First-principles data

## InGaO3 (P63/mmc, #194), Cd_Ga center, sublattice concentration 1/6
PET-OMat-S (machine-learned potential) results
ΔE_sub: 3.3 eV

## layered alpha-LiAlO2, P_O center, biaxial ε∥ = -0.75% in (0001) ({111} in cubic indices), 1/14 substitution
SevenNet-0 (machine-learned potential) results
ΔE_sub: 8.9 eV

## Pt4GeSi (C2/m), In substituting for Si, 1 in 4
DFT (PBEsol) results
remark: doubtful: it includes the strain energy of another functional's geometry
ΔE_sub: 1.9 eV

## Ti5SnN6 (C2/m, #12), Pb_Ti center (site 1 of 3), sublattice concentration 1/10
DFT (PBE) results
ΔE_sub: 6.5 eV